Computed values

With r²SCAN+rVV10, we obtain for TlAlS2 (thallium aluminum sulfide) in No. 15 a calculated density of 5.01 g cm⁻³, an energy relative to the most stable decomposition products of -56 meV/atom and an atomization energy per atom of 4.10 eV atom⁻¹.
Calculations on the (021) surface plane of Co2GeSi in No. 4 (NM calculation) with DFT (r2SCAN) yield a surface energy per unit area of 1.79 J/m².
Calculations on the (011) surface plane of ZrTi3O8 (zirconium titanium oxide) in No. 21 with DFT (r2SCAN) yield a surface energy per unit area of 1.00 J/m².
With r²SCAN+D4, we obtain for La3GeTe2 in No. 70 a shear modulus of 33 GPa and an elastic modulus (E) of 83 GPa.
Calculations on Nb12N13 (niobium nitride) in No. 119 with DFT (r2SCAN) yield a calculated density of 8.03 g cm⁻³, an energy relative to the most stable decomposition products of 30 meV/atom, an atomization energy per atom of 6.86 eV atom⁻¹ and a DOS at the Fermi level of 0.22 per eV per atom.
With r²SCAN+rVV10, we obtain for Zn in No. 166 an elongation of the equilibrium crystal shape of 1, a flatness of the equilibrium crystal shape of 1.52, a fraction of the Wulff shape covered by the predominant {hkl} family of 35 %, a weighted surface energy of the Wulff shape of 0.83 J/m², an energy of formation of a 5 nm nanocrystal of 0.107 eV atom⁻¹ and a Wulff crystal sphericity of 0.89. Experiment gives Zn (phase not stated) a mean surface energy of 0.868 J/m² (at melting point, in argon, zero creep).
With r²SCAN+U, we obtain for CaCeAlO4 in I4mm a bulk modulus K of 170 GPa.
With DFT (r2SCAN), we obtain for the (10-1) surface plane of intermetallic Sc2Co3Al9 in No. 15 (NM calculation) a surface energy per unit area of 1.94 J/m².
Calculations on Hf2TaC2Te in No. 194 with DFT (r2SCAN) yield a calculated density of 12.54 g cm⁻³, an energy relative to the most stable decomposition products of 171 meV/atom, an atomization energy per atom of 7.16 eV atom⁻¹ and a DOS at the Fermi level of 0.25 per eV per atom.
Calculations on Cs2Ta2Te3S3 in Cm with r²SCAN+rVV10 yield a theoretical VBM–CBM gap of 0.57 eV.
With DFT (r2SCAN), we obtain for CaAg2GeS4 in I-42m a bulk modulus K of 52 GPa.
With DFT (r2SCAN), we obtain for the (100) surface plane of Lu2MgO4 (lutetium magnesium oxide) in No. 227 (remark: may be polar) a surface energy per unit area of 1.70 J/m².
With DFT (r2SCAN), we obtain for Mo4PtGaN2 in P2/m a ΔEf of -0.37 eV atom⁻¹.
Calculations on the (102) surface plane of Mg15NiSi16As32 in No. 3 with DFT (r2SCAN) (remark: may be polar) yield a surface energy per unit area of 0.92 J/m².
With DFT (r2SCAN), we obtain for BiScO3 (bismuth scandium oxide) in No. 29 a ΔEf of -2.54 eV atom⁻¹.
With DFT (r2SCAN), we obtain for intermetallic ScHfCuAl3 in No. 164 a cell volume per atom of 16.7 A^3/atom.